Relaxed structures from a DFT study of Fe on Ge's site at the perfect screw dislocation in Ge (Fd-3m)

They can include metastable forms and reference structures, such as a clean host or a free molecule. Learned potentials proposed many of the starting structures, and made any amorphous part.

The defect in the dipole's cell (FeGe575, net moment 4 μB), relaxed in r2SCAN:
576
Lattice="21.2816 -19.7002 2.0054 20.7081 19.7002 -2.014 0 0 16.0607" pbc="T T T"
Ge 30.167 10.252 -1.002
Ge 27.833 9.481 -0.774
Ge 13.866 6.902 -0.66
Ge 13.875 9.361 -0.724
Ge 25.521 6.195 -0.563
Ge 16.191 10.205 -0.584
Ge 23.175 10.286 -0.569
Ge 25.487 13.591 -0.609
Ge 18.554 6.137 -0.49
Ge 20.868 6.982 -0.479
Ge 20.857 9.443 -0.525
Ge 16.188 12.666 -0.55
Ge 23.167 12.749 -0.517
Ge 18.502 13.507 -0.474
Ge 18.586 3.678 -0.343
Ge 18.478 15.966 -0.336
Ge 20.783 16.822 -0.315
Ge 20.718 19.278 -0.057
Ge 14.189 -0.474 0.05
Ge 16.447 0.38 -0.032
Ge 40.812 0.407 0.002
Ge 5.837 0.474 0.083
Ge 30.068 0.549 0.287
Ge 25.751 -3.665 0.413
Ge 14.115 -2.939 0.376
Ge 5.713 2.924 0.374
Ge 36.074 3.625 0.4
Ge 33.759 2.758 0.524
Ge 28.069 -2.818 0.558
Ge 8.046 3.673 0.628
Ge 11.826 -6.296 0.749
Ge 11.835 -3.876 0.669
Ge 8.043 6.153 0.733
Ge 30.462 -6.971 0.871
Ge 31.35 6.97 0.879
Ge 10.362 9.42 1.009
Ge 31.354 9.431 0.951
Ge 9.471 -6.987 1.084
Ge 10.359 6.953 1.091
Ge 32.777 -6.169 1.23
Ge 28.996 6.278 1.214
Ge 12.699 10.192 1.236
Ge 32.776 -3.69 1.333
Ge 28.987 3.858 1.294
Ge 26.675 10.29 1.286
Ge 26.675 12.759 1.346
Ge 7.065 -2.773 1.437
Ge 12.752 2.799 1.404
Ge 15.05 6.107 1.397
Ge 17.363 9.401 1.441
Ge 24.349 9.473 1.422
Ge 15.014 13.482 1.445
Ge 22.041 6.168 1.536
Ge 17.37 6.941 1.491
Ge 24.357 7.012 1.456
Ge 19.679 10.243 1.483
Ge 19.669 12.703 1.528
Ge 21.982 13.547 1.516
Ge 4.751 -3.639 1.56
Ge 35.108 -2.939 1.588
Ge 26.708 2.92 1.587
Ge 15.07 3.644 1.55
Ge 10.754 -0.567 1.676
Ge 19.761 2.856 1.701
Ge 22.067 3.707 1.676
Ge 21.951 16.005 1.662
Ge 34.985 -0.49 1.877
Ge 26.633 0.455 1.912
Ge 17.54 -0.452 2.036
Ge 24.376 -0.4 1.994
Ge 2.292 0.436 1.982
Ge 12.971 0.37 1.965
Ge 19.842 0.401 1.983
Ge 37.302 0.375 1.984
Ge 6.973 -0.338 2.114
Ge 20.041 -16.838 2.276
Ge 22.346 -15.982 2.295
Ge 22.236 -3.703 2.306
Ge 17.596 -2.91 2.28
Ge 22.319 -13.523 2.437
Ge 19.954 -7.003 2.444
Ge 15.288 -3.756 2.385
Ge 24.541 -2.847 2.35
Ge 37.258 2.824 2.357
Ge 4.541 3.746 2.386
Ge 17.659 -12.766 2.481
Ge 24.634 -12.682 2.513
Ge 17.648 -10.303 2.533
Ge 19.967 -9.464 2.483
Ge 15.303 -6.215 2.528
Ge 22.27 -6.161 2.456
Ge 15.337 -13.606 2.571
Ge 24.63 -10.22 2.553
Ge 26.955 -6.922 2.624
Ge 10.626 -2.892 2.615
Ge 12.981 -9.499 2.737
Ge 26.95 -9.381 2.688
Ge 12.989 -7.048 2.743
Ge 29.31 -3.654 2.695
Ge 32.547 3.639 2.661
Ge 29.293 -6.128 2.816
Ge 9.199 3.01 2.763
Ge 32.545 6.109 2.804
Ge 30.098 0.594 2.93
Ge 9.103 0.6 3.047
Ge 30.175 10.265 3.018
Ge 33.982 -7.054 3.235
Ge 8.299 -6.129 3.163
Ge 30.196 3.003 3.214
Ge 11.548 6.115 3.17
Ge 8.315 -3.654 3.283
Ge 11.552 3.644 3.315
Ge 27.845 7.019 3.286
Ge 13.865 9.399 3.298
Ge 27.844 9.48 3.272
Ge 31.621 -2.894 3.362
Ge 13.872 6.932 3.363
Ge 16.19 10.213 3.432
Ge 23.171 10.278 3.445
Ge 25.484 13.579 3.393
Ge 18.546 6.13 3.523
Ge 25.523 6.201 3.46
Ge 20.862 6.975 3.532
Ge 20.854 9.436 3.488
Ge 16.181 12.673 3.466
Ge 23.165 12.739 3.495
Ge 18.496 13.516 3.543
Ge 36.282 -3.759 3.591
Ge 3.545 -2.835 3.628
Ge 16.263 2.817 3.617
Ge 25.541 3.742 3.59
Ge 38.589 -2.913 3.693
Ge 23.236 2.892 3.707
Ge 18.575 3.668 3.668
Ge 18.471 15.978 3.684
Ge 20.776 16.828 3.705
Ge 38.535 -0.455 3.935
Ge 27.969 -0.344 3.863
Ge 3.38 -0.39 3.983
Ge 21.005 -0.424 4.022
Ge 16.309 0.37 3.99
Ge 23.288 0.437 3.991
Ge 33.966 0.37 4.013
Ge 40.835 0.402 3.987
Ge 20.694 19.284 3.988
Ge 13.989 -0.491 4.099
Ge 5.637 0.463 4.065
Ge 23.522 -16.811 4.273
Ge 18.862 -16.025 4.319
Ge 18.765 -3.733 4.304
Ge 21.071 -2.881 4.283
Ge 31.751 -0.569 4.303
Ge 18.795 -6.192 4.448
Ge 25.743 -3.644 4.424
Ge 14.114 -2.94 4.39
Ge 5.709 2.927 4.39
Ge 36.066 3.644 4.429
Ge 18.837 -13.563 4.47
Ge 25.801 -13.496 4.527
Ge 21.155 -12.715 4.457
Ge 21.126 -10.249 4.502
Ge 16.48 -7.033 4.522
Ge 23.451 -6.96 4.492
Ge 28.059 -2.779 4.541
Ge 14.165 -12.789 4.628
Ge 16.474 -9.494 4.555
Ge 23.455 -9.424 4.55
Ge 25.771 -6.112 4.585
Ge 11.78 -3.689 4.645
Ge 33.748 2.799 4.572
Ge 28.125 -12.684 4.696
Ge 14.159 -10.333 4.693
Ge 28.134 -10.227 4.709
Ge 7.989 3.863 4.684
Ge 11.783 -6.169 4.751
Ge 7.998 6.283 4.765
Ge 30.468 -6.986 4.893
Ge 31.357 6.95 4.883
Ge 30.462 -9.447 4.965
Ge 10.365 9.43 5.027
Ge 31.357 9.417 4.962
Ge 9.467 -6.968 5.11
Ge 10.354 6.969 5.1
Ge 32.822 -6.299 5.228
Ge 29.042 6.15 5.243
Ge 32.831 -3.879 5.307
Ge 29.044 3.67 5.348
Ge 12.694 10.211 5.282
Ge 26.658 10.315 5.298
Ge 7.075 -2.814 5.419
Ge 15.049 6.091 5.41
Ge 24.343 9.472 5.438
Ge 26.658 12.772 5.365
Ge 12.762 2.76 5.452
Ge 22.033 6.171 5.55
Ge 17.369 6.935 5.507
Ge 24.347 7.011 5.472
Ge 17.363 9.399 5.454
Ge 19.681 10.241 5.496
Ge 19.673 12.704 5.539
Ge 15.015 13.484 5.47
Ge 21.99 13.551 5.528
Ge 4.756 -3.66 5.562
Ge 35.109 -2.943 5.601
Ge 26.711 2.92 5.603
Ge 15.079 3.622 5.569
Ge 9.071 0.553 5.69
Ge 19.753 2.857 5.712
Ge 22.059 3.711 5.688
Ge 21.962 16.013 5.673
Ge 35.184 -0.48 5.926
Ge 26.834 0.471 5.893
Ge 17.536 -0.46 6.002
Ge 6.855 -0.386 5.978
Ge 24.514 -0.391 6.003
Ge 19.819 0.399 5.971
Ge 37.44 0.37 6.006
Ge 12.853 0.325 6.128
Ge 2.286 0.441 6.053
Ge 20.046 -16.844 6.286
Ge 22.353 -15.997 6.3
Ge 22.248 -3.698 6.326
Ge 17.59 -2.917 6.288
Ge 15.284 -3.765 6.403
Ge 24.559 -2.839 6.377
Ge 37.272 2.814 6.362
Ge 4.538 3.749 6.399
Ge 22.318 -13.536 6.461
Ge 17.66 -12.752 6.503
Ge 24.631 -12.679 6.528
Ge 17.665 -10.288 6.541
Ge 19.996 -9.489 6.544
Ge 19.962 -7.022 6.459
Ge 15.306 -6.224 6.535
Ge 22.276 -6.162 6.481
Ge 15.343 -13.594 6.599
Ge 24.633 -10.216 6.582
Ge 26.953 -6.951 6.632
Ge 9.199 2.877 6.63
Ge 12.981 -9.499 6.723
Ge 26.963 -9.417 6.691
Ge 12.982 -7.038 6.707
Ge 29.271 -3.661 6.679
Ge 32.509 3.639 6.709
Ge 29.275 -6.132 6.822
Ge 10.628 -3.021 6.778
Ge 32.526 6.114 6.83
Ge 31.72 -0.615 6.945
Ge 30.173 10.251 7.027
Ge 10.724 -0.612 7.062
Ge 8.279 -6.126 7.188
Ge 31.623 -3.025 7.229
Ge 11.527 6.11 7.177
Ge 33.976 -7.032 7.302
Ge 8.276 -3.656 7.331
Ge 11.51 3.636 7.297
Ge 27.835 7.029 7.25
Ge 13.872 9.362 7.306
Ge 27.838 9.48 7.255
Ge 30.2 2.877 7.378
Ge 13.866 6.903 7.371
Ge 16.189 10.205 7.446
Ge 25.487 13.592 7.421
Ge 18.553 6.137 7.541
Ge 25.522 6.194 7.467
Ge 20.857 9.443 7.506
Ge 23.175 10.286 7.461
Ge 16.188 12.667 7.481
Ge 23.167 12.749 7.514
Ge 36.279 -3.758 7.604
Ge 3.566 -2.838 7.633
Ge 16.281 2.824 7.643
Ge 25.536 3.736 7.608
Ge 20.868 6.982 7.551
Ge 18.502 13.508 7.557
Ge 38.583 -2.91 7.72
Ge 23.228 2.891 7.712
Ge 18.586 3.678 7.687
Ge 18.478 15.968 7.695
Ge 20.782 16.824 7.715
Ge 33.849 0.323 7.877
Ge 38.531 -0.455 8.004
Ge 3.519 -0.388 8.005
Ge 20.982 -0.426 8.009
Ge 27.855 -0.385 8.027
Ge 16.448 0.377 7.998
Ge 23.283 0.432 7.956
Ge 40.812 0.407 8.032
Ge 20.718 19.282 7.975
Ge 14.19 -0.476 8.08
Ge 5.838 0.476 8.113
Ge 23.513 -16.798 8.302
Ge 18.864 -16.029 8.328
Ge 18.76 -3.738 8.316
Ge 21.064 -2.883 8.293
Ge 30.07 0.553 8.317
Ge 21.138 -12.676 8.444
Ge 25.758 -3.658 8.443
Ge 14.117 -2.941 8.405
Ge 5.712 2.926 8.402
Ge 36.072 3.625 8.431
Ge 18.851 -13.57 8.478
Ge 25.802 -13.492 8.546
Fe 21.153 -10.258 8.517
Ge 16.474 -7.038 8.539
Ge 23.472 -6.976 8.503
Ge 18.794 -6.203 8.461
Ge 14.151 -12.775 8.646
Ge 16.486 -9.5 8.573
Ge 23.42 -9.436 8.566
Ge 25.779 -6.117 8.597
Ge 28.075 -2.812 8.59
Ge 33.758 2.758 8.555
Ge 14.155 -10.306 8.709
Ge 11.837 -3.877 8.699
Ge 8.045 3.675 8.659
Ge 28.118 -12.661 8.763
Ge 28.126 -10.206 8.757
Ge 11.829 -6.298 8.779
Ge 8.043 6.155 8.762
Ge 30.463 -6.97 8.902
Ge 31.351 6.97 8.909
Ge 30.463 -9.438 8.982
Ge 10.361 9.421 9.041
Ge 31.359 9.432 8.982
Ge 9.474 -6.988 9.114
Ge 10.359 6.954 9.121
Ge 28.997 6.278 9.245
Ge 32.778 -6.168 9.26
Ge 28.987 3.858 9.324
Ge 12.697 10.193 9.267
Ge 26.676 10.29 9.314
Ge 32.776 -3.688 9.364
Ge 12.752 2.798 9.434
Ge 15.05 6.106 9.427
Ge 26.675 12.759 9.375
Ge 7.065 -2.773 9.467
Ge 17.37 6.941 9.521
Ge 24.357 7.011 9.486
Ge 17.362 9.401 9.471
Ge 24.349 9.472 9.451
Ge 19.679 10.243 9.512
Ge 15.013 13.484 9.476
Ge 21.982 13.547 9.546
Ge 4.75 -3.638 9.591
Ge 35.109 -2.938 9.618
Ge 26.708 2.92 9.618
Ge 15.07 3.643 9.58
Ge 22.041 6.167 9.566
Ge 19.669 12.703 9.558
Ge 10.754 -0.567 9.705
Ge 19.761 2.855 9.731
Ge 22.067 3.705 9.707
Ge 21.95 16.007 9.692
Ge 34.986 -0.488 9.908
Ge 26.633 0.455 9.942
Ge 24.376 -0.4 10.025
Ge 2.29 0.444 10.013
Ge 12.971 0.37 9.994
Ge 19.843 0.399 10.013
Ge 37.303 0.377 10.015
Ge 17.541 -0.457 10.065
Ge 6.974 -0.337 10.143
Ge 20.04 -16.834 10.305
Ge 22.342 -15.973 10.323
Ge 22.238 -3.71 10.334
Ge 17.598 -2.917 10.309
Ge 22.308 -13.505 10.446
Ge 15.289 -3.76 10.415
Ge 24.541 -2.848 10.379
Ge 37.258 2.826 10.386
Ge 4.542 3.748 10.415
Ge 17.657 -12.757 10.503
Ge 24.627 -12.669 10.539
Ge 19.984 -9.498 10.482
Ge 19.956 -7.029 10.48
Ge 22.268 -6.172 10.475
Ge 15.339 -13.605 10.601
Ge 17.657 -10.292 10.579
Ge 24.647 -10.204 10.562
Ge 15.305 -6.218 10.555
Ge 10.626 -2.893 10.644
Ge 26.963 -9.377 10.727
Ge 26.961 -6.919 10.652
Ge 29.315 -3.652 10.725
Ge 32.546 3.64 10.691
Ge 12.987 -9.5 10.767
Ge 12.991 -7.049 10.773
Ge 29.297 -6.125 10.847
Ge 9.199 3.01 10.792
Ge 32.545 6.109 10.835
Ge 30.098 0.594 10.961
Ge 30.175 10.265 11.048
Ge 9.103 0.6 11.077
Ge 8.3 -6.13 11.192
Ge 30.196 3.003 11.246
Ge 11.548 6.115 11.2
Ge 33.982 -7.053 11.266
Ge 8.315 -3.655 11.312
Ge 11.551 3.644 11.344
Ge 27.844 7.019 11.317
Ge 13.865 9.398 11.328
Ge 27.843 9.48 11.302
Ge 31.624 -2.891 11.394
Ge 13.872 6.932 11.393
Ge 25.483 13.579 11.422
Ge 25.523 6.201 11.491
Ge 20.853 9.435 11.517
Ge 16.19 10.213 11.462
Ge 23.171 10.277 11.473
Ge 16.181 12.673 11.496
Ge 23.165 12.739 11.525
Ge 36.282 -3.758 11.622
Ge 16.262 2.816 11.646
Ge 25.541 3.742 11.62
Ge 18.546 6.129 11.553
Ge 20.862 6.974 11.562
Ge 18.496 13.516 11.574
Ge 38.589 -2.911 11.724
Ge 3.544 -2.834 11.657
Ge 23.236 2.892 11.737
Ge 18.575 3.667 11.698
Ge 18.471 15.977 11.714
Ge 20.776 16.828 11.736
Ge 27.97 -0.345 11.894
Ge 38.536 -0.452 11.967
Ge 3.379 -0.387 12.013
Ge 16.309 0.368 12.019
Ge 23.288 0.436 12.021
Ge 33.968 0.372 12.044
Ge 40.836 0.406 12.019
Ge 20.694 19.283 12.018
Ge 13.989 -0.492 12.129
Ge 21.006 -0.425 12.052
Ge 5.637 0.463 12.094
Ge 23.52 -16.799 12.305
Ge 18.862 -16.021 12.348
Ge 18.765 -3.732 12.336
Ge 21.072 -2.882 12.31
Ge 31.753 -0.568 12.334
Ge 14.113 -2.941 12.419
Ge 5.711 2.927 12.419
Ge 18.835 -13.559 12.49
Ge 25.803 -13.494 12.546
Ge 21.151 -12.708 12.477
Ge 21.125 -10.243 12.526
Ge 23.453 -6.96 12.512
Ge 18.793 -6.192 12.472
Ge 25.744 -3.644 12.453
Ge 36.068 3.647 12.459
Ge 16.468 -9.493 12.591
Ge 23.457 -9.425 12.56
Ge 16.478 -7.032 12.553
Ge 25.772 -6.112 12.612
Ge 28.059 -2.779 12.571
Ge 33.75 2.8 12.603
Ge 14.165 -12.787 12.657
Ge 28.126 -12.682 12.726
Ge 14.156 -10.332 12.732
Ge 28.14 -10.225 12.745
Ge 11.779 -3.689 12.675
Ge 7.99 3.863 12.714
Ge 11.782 -6.169 12.78
Ge 8 6.282 12.793
Ge 30.47 -6.986 12.924
Ge 31.356 6.951 12.913
Ge 30.466 -9.446 13.001
Ge 31.35 9.418 12.995
Ge 9.467 -6.968 13.14
Ge 10.356 6.968 13.131
Ge 10.369 9.429 13.06
Ge 32.823 -6.297 13.26
Ge 32.833 -3.877 13.339
Ge 29.041 6.15 13.274
Ge 12.697 10.21 13.315
Ge 26.657 10.315 13.328
Ge 7.074 -2.815 13.448
Ge 29.043 3.67 13.378
Ge 15.049 6.09 13.44
Ge 26.657 12.772 13.395
Ge 12.762 2.759 13.481
Ge 17.369 6.934 13.537
Ge 24.347 7.011 13.502
Ge 17.363 9.398 13.484
Ge 24.342 9.472 13.467
Ge 19.682 10.241 13.526
Ge 15.016 13.484 13.501
Ge 4.756 -3.66 13.59
Ge 35.111 -2.939 13.632
Ge 26.71 2.919 13.634
Ge 15.078 3.621 13.599
Ge 22.033 6.171 13.58
Ge 19.674 12.703 13.569
Ge 21.99 13.55 13.558
Ge 9.071 0.552 13.719
Ge 19.753 2.857 13.742
Ge 22.058 3.712 13.718
Ge 21.962 16.011 13.702
Ge 26.834 0.47 13.923
Ge 17.535 -0.457 14.032
Ge 35.187 -0.476 13.957
Ge 6.855 -0.386 14.008
Ge 24.514 -0.391 14.033
Ge 19.818 0.4 14
Ge 37.444 0.377 14.037
Ge 2.287 0.439 14.083
Ge 12.853 0.324 14.158
Ge 20.046 -16.84 14.314
Ge 22.351 -15.989 14.336
Ge 17.587 -2.912 14.317
Ge 15.282 -3.762 14.434
Ge 22.248 -3.693 14.354
Ge 24.56 -2.839 14.406
Ge 37.279 2.822 14.392
Ge 4.54 3.744 14.429
Ge 22.324 -13.528 14.473
Ge 17.66 -12.754 14.525
Ge 19.972 -9.455 14.543
Ge 19.96 -6.995 14.493
Ge 22.279 -6.154 14.498
Ge 15.341 -13.593 14.628
Ge 24.64 -12.688 14.555
Ge 17.651 -10.292 14.58
Ge 24.631 -10.228 14.587
Ge 15.301 -6.22 14.563
Ge 26.958 -9.418 14.724
Ge 12.978 -7.037 14.738
Ge 26.95 -6.951 14.659
Ge 29.271 -3.662 14.708
Ge 9.2 2.876 14.66
Ge 32.508 3.638 14.74
Ge 12.971 -9.498 14.756
Ge 10.627 -3.021 14.808
Ge 29.273 -6.133 14.853
Ge 32.524 6.113 14.86
Ge 31.721 -0.616 14.975
Ge 10.723 -0.612 15.092
Ge 8.278 -6.126 15.218
Ge 11.528 6.108 15.208
Ge 33.977 -7.032 15.333
Ge 31.622 -3.026 15.26
Ge 11.511 3.635 15.328
Ge 27.834 7.029 15.281
Ge 8.275 -3.656 15.361
Ge 30.198 2.875 15.408
Ge 36.28 -3.759 15.635
Ge 25.535 3.737 15.638
Ge 3.567 -2.841 15.663
Ge 16.28 2.826 15.673
Ge 23.228 2.891 15.743
Ge 38.583 -2.91 15.75
Ge 33.849 0.323 15.908
Ge 38.532 -0.456 16.035
Ge 3.52 -0.393 16.034
Ge 20.981 -0.424 16.04
Ge 23.282 0.433 15.986
Ge 27.852 -0.39 16.058
Ge 23.515 -16.802 16.331
Ge 18.756 -3.726 16.347
Ge 21.064 -2.879 16.322
Ge 18.874 -16.018 16.359
Ge 18.841 -13.56 16.506
Ge 21.156 -12.719 16.493
Ge 21.144 -10.26 16.542
Ge 23.451 -6.962 16.533
Ge 18.783 -6.187 16.489
Ge 25.807 -13.496 16.576
Ge 16.473 -9.492 16.603
Ge 23.462 -9.423 16.584
Ge 16.467 -7.031 16.569
Ge 25.772 -6.128 16.626
Ge 14.149 -12.776 16.677
Ge 14.144 -10.307 16.74
Ge 28.121 -12.663 16.793
Ge 28.125 -10.209 16.787
Ge 30.463 -9.438 17.013
